Within HISS + transition-state theory with a kT/h prefactor, a V_O centre in the near-interface region of the SiO₂/4H-SiC(112̄0) system (3.2 Å into the amorphous SiO2 from interface 1, total charge 0, reaction: Si-Si + H2 → Si-H + H-Si) (remark: one path at one site in one model; may include a change elsewhere in the stack; not checked against measurements) is found to have a decadic logarithm of the forward rate constant in 1/s, corrected for zero-point energy, at 125 °C of -23.0, a decadic logarithm of the forward rate constant in 1/s, corrected for zero-point energy, at 400 °C of -8.1, a log10(k_rev/s⁻¹) with zero-point energy correction at 125 °C of -25.6 and a log10(k_rev/s⁻¹) with zero-point energy correction at 400 °C of -9.7.